Computed values

RPBE gives the Li_W defect in bcc W (remark: the same calculation in PBEsol missed its lab check) a relaxation volume ΔV_rel of -2.9 Å^3, a slope of the defect formation energy versus biaxial strain in the (110) plane (tensile positive) of 62 meV/% and a ∂E_form/∂ε for [100] uniaxial loading with free lateral relaxation, tensile strain positive of 24 meV/%.
DFT-PBEsol gives the Mo_Cu defect in theta-CuAl2 (remark: not checked against measurements) a relaxation volume ΔV_rel of 8.8 Å^3, a slope of the defect formation energy versus biaxial strain in the (001) plane (tensile positive) of -89 meV/% and a ∂E_form/∂ε for [100] uniaxial loading with free lateral relaxation, tensile strain positive of -29 meV/%.
HSE06-D3(BJ)//r2SCAN+rVV10 with a ωB97M-V cluster correction predicts that the etch step (*Si)2(*SiCl)Si• + CF4(g) → (*Si)2(*SiCl)SiF + CF3(g) (the dangling bond taking F from CF4) on Si(100)-2×1 with the dangling bond of every dimer atom saturated by one Cl (1.18 nm² cell) (remark: not checked against measurements) has a pre-reaction adsorption energy (negative = favorable) of -0.12 eV, an energy of the separated products relative to the separated reactants of -0.14 eV, a ΔE (separated reactants → adsorbed products) of -0.27 eV and a desorption energy of the gas-phase product of 0.13 eV.
harmonic transition-state theory on r2SCAN+rVV10//rev-vdW-DF2 predicts that the reaction SiClN(CH3)2* → SiN(CH3)2* + Cl* on Si-terminated Mo5Si3(110) (remark: the same calculation in rev-vdW-DF2 missed its lab check on barriers) has a log10 of the rate constant of the forward reaction in s⁻¹ at 200 °C of 6.4, a log10 of the rate constant of the forward reaction in s⁻¹ at 300 °C of 7.5, a log10 of the rate constant of the forward reaction in s⁻¹ at 400 °C of 8.3 and a common logarithm of the rate constant of the back reaction in s⁻¹ per site, at 300 °C and unit coverages of 2.7.
r2SCAN+rVV10//rev-vdW-DF2 predicts that *SiH3OCH(CH2N(CH3)2)(CH3) → *SiH2OCH(CH2N(CH3)2)(CH3) + *H on δ-Ni2Si(100) (Ni-term., b < a < c) (remark: not checked against measurements) has a ΔE_rxn (species adsorbed separately) of -0.07 eV.
LAK on r2SCAN geometries gives an In atom (bonded to 5 O; 3.88 Å from the defect) at interstitial H (charge -1; as a hydroxyl; nearest metals In at 2.4 Å, In at 2.4 Å, In at 2.5 Å, In at 2.9 Å and Ga at 3.0 Å) in amorphous multicomponent oxide with In, Ga and Zn cations in a mole ratio of 4:1:1 (remark: such values missed their lab check, which had only other elements; a learned potential made the glass; metals trap two of the electrons, and in HSE06 such forms are almost never as stable as charge +1; includes a lasting rearrangement of the glass) a C_Q(¹¹⁵In) of 132 MHz.
HSE06 on r2SCAN+rVV10 geometries predicts that tetragonal ZrO2 in P42/nmc with Al at 6.25% and Ge at 3.12% of the cation sites and O vacancies at 1.56% of the O sites for charge neutrality (stress-free, one quasi-random Zr29Al2GeO63 cell) (remark: not checked against measurements; the polar phase is strongly distorted) has an offset of the highest occupied level from that of the polar Pca2_1 phase, aligned at the anions of 0.00 eV and a conduction band edge relative to that of the polar Pca21 phase, with levels aligned at the anions of 0.32 eV.
ωB97M-V//r2SCAN+rVV10 gives the reaction SiCl2(g) + H* → SiHCl2* (insertion in a surface bond) at a surface Si atom on hydrogen-terminated Si(001)-2×1 surface with one germanium atom just beneath the reaction site (2.36 nm² cell) (remark: not checked against measurements) a surface reaction barrier from the adsorbed reactant, E_act of 0.83 eV, an ETS relative to separated reactants of 0.28 eV, a backward reaction barrier of 2.06 eV and an overall energy barrier (largest rise from any state to a later one) of 0.83 eV.